Zn interstitial near the amorphous Al<sub>2</sub>O<sub>3</sub>/amorphous InGaZn<sub>4</sub>O<sub>7</sub> interface, 0.7 Å into the amorphous Al2O3 from interface 1, bonded to 4 O at charge +2; hybrid DFT (HSE06) (remark: one site in one model; shallow levels aren't counted; includes a wider rearrangement of the stack); charge state stable throughout the band gap of amorphous InGaZn<sub>4</sub>O<sub>7</sub> 2 e